LiCmTi2O6 [Pmc21, orthorhombic] by r2SCAN meta-GGA -> energy above hull 7 meV/atom, cohesive energy 6.46 eV/atom, density 6.62 g/cm³, net moment 0.00 μB per formula unit, formation energy with spin-orbit coupling -3.280 eV/atom
AgPdF6 [Cc, monoclinic] by r2SCAN meta-GGA -> elastic constant (C46) -4.7 GPa
rutile-type NiF2 by r²SCAN+U -> distance to the next valence band of its spin 0.07 eV
U2Al3C4 [P63/mmc, hexagonal] by r2SCAN meta-GGA -> states at Fermi level with spin-orbit coupling 0.81 per eV per atom
Cu2ZnSbS4 [I-42m, tetragonal] by r2SCAN meta-GGA -> interband ε2 (3 eV) 6.2, interband ε2 (5 eV) 6.8
KNaBa2(BO3)2 [C2/m] by r2SCAN meta-GGA -> electron mass (at 11° from the normal to the ab plane) 0.44 m_e, electron mass (along b) 0.77 m_e, electron mass (at 11° from a) 0.94 m_e
MnC6H2O4N2·2H2O [P-1] by r²SCAN+rVV10 -> calculated band gap 0.61 eV
V4C2PS [P-6m2, hexagonal] by r2SCAN meta-GGA -> reflectance (450 nm) 43 %, reflectance (550 nm) 52 %, reflectance (633 nm) 50 %, reflectance (650 nm) 50 %
Ca6N3HBr2 [P-3m1] by r2SCAN meta-GGA -> electron density of states mass 2.3 m_e, effective density of conduction states at 300 K 8.9e+19 per cm³, distance to the next conduction band 0.16 eV, hole mass 6.6 m_e, hole density of states mass 22 m_e, effective density of valence states at 300 K 2.7e+21 per cm³
CeEuF6 [Amm2, orthorhombic] by HSE06 hybrid DFT -> calculated band gap 0.19 eV
Ac2Pa2O7 [Fd-3m, cubic] by r2SCAN meta-GGA -> net magnetic moment 0.00 μB per atom
CaGaF5 [P212121, orthorhombic] by HSE06 hybrid DFT -> calculated least direct gap 8.45 eV, calculated band gap with spin-orbit coupling 8.44 eV